First-principles data

With DFT (LDA), we obtain for SrO2 in Cmcm a calculated band gap of 2.4 eV.

With DFT-PBEsol, we obtain for the (110) surface plane of Mg4ZrZn5 in P4/mmm (6.8 Å slab) a calculated band gap of 0.0 eV.

Calculations on MgCdSe2 in Cm with DFT-r2SCAN yield a calculated band gap of 2.0 eV.

With HISS, we obtain for a (010) film of MgOsO4 (about 13 Å thick ({110} on the underlying tetragonal axes), with Se for the outermost O) a calculated band gap of 0.0 eV.